DFT results

At the r2SCAN+rVV10 level, the tetragonal SnF4(001)/SiC(110) (F-43m) interface shows a work of separation of 1.95 J m⁻², a minimum interfacial distance of 1.62 Å and an interface dipole of 1.73 eV. According to r2SCAN+rVV10, the monoclinic SrBi2O4(100)/cubic AlP(110) interface has a work of separation of 0.614 J m⁻², a minimum interfacial distance of 1.80 Å and an interface dipole of -2.20 eV. At the r2SCAN+rVV10 level, the cubic GaAs(111)B/rhombohedral MgAl2Se4(0001) interface shows a work of separation of 0.308 J m⁻², a minimum interfacial distance of 2.59 Å and an interface dipole of 1.13 eV. At the r2SCAN+rVV10 level, the cubic SrF2(111)/tetragonal AgAlSe2(101) interface, fit 2 shows a work of separation of 0.720 J m⁻², a minimum interfacial distance of 1.74 Å and an interface dipole of -1.20 eV. At the r2SCAN+rVV10 level, Fm-3m SrCl2(110) on P-421m BaS3(001) shows a work of separation of 0.299 J m⁻², a minimum interfacial distance of 2.95 Å and an interface dipole of -0.0388 eV. According to r2SCAN+rVV10, the tetragonal Sn(100)/cubic CaO(100) interface (remark: this method failed a lab check: work of separation) has a work of separation of 0.607 J m⁻². At the r2SCAN+rVV10 level, Fd-3m LaPt2(100) on Fm-3m NaCl(100) (remark: this method failed a lab check: work of separation) shows a work of separation of 0.632 J m⁻². At the r2SCAN+rVV10 level, the cubic LaP(100)/cubic Sc2O3(100) interface shows a work of separation of 1.39 J m⁻², a minimum interfacial distance of 2.26 Å and an interface dipole of 1.24 eV. According to r2SCAN+rVV10, the oP10-CrB4(101)/cubic CaO(100) interface (remark: this method failed a lab check: work of separation) has a work of separation of 0.961 J m⁻². At the r2SCAN+rVV10 level, the fcc Rh(110)/hexagonal BN(0001) interface (remark: this method failed a lab check: work of separation) shows a work of separation of 0.993 J m⁻². According to r2SCAN+rVV10, the zinc-blende ZnTe(110)/orthorhombic GeSe(001) interface has a work of separation of 0.273 J m⁻², a minimum interfacial distance of 2.48 Å and an interface dipole of 0.0764 eV. At the r2SCAN+rVV10 level, the tetragonal MgF2(110)/cubic KMgF3(100) interface shows a work of separation of 0.799 J m⁻², a minimum interfacial distance of 1.91 Å and an interface dipole of 1.61 eV. According to r2SCAN+rVV10, the hexagonal PbI2(0001) [4H polytype]/tetragonal TeO2(100) interface has a work of separation of 0.216 J m⁻², a minimum interfacial distance of 3.66 Å and an interface dipole of -0.139 eV. According to r2SCAN+rVV10, the trigonal MgCl2(0001)/rhombohedral CsICl2(01-12) interface has a work of separation of 0.116 J m⁻², a minimum interfacial distance of 3.43 Å and an interface dipole of -0.0819 eV. At the r2SCAN+rVV10 level, the hexagonal Ti(0001)/α-Li3N(10-10) interface (remark: this method failed a lab check: work of separation) shows a work of separation of 1.90 J m⁻². According to r2SCAN+rVV10, the rock-salt LiF(100)/orthorhombic CaSc2O4(100) interface has a work of separation of 0.573 J m⁻², a minimum interfacial distance of 1.97 Å and an interface dipole of 0.0375 eV.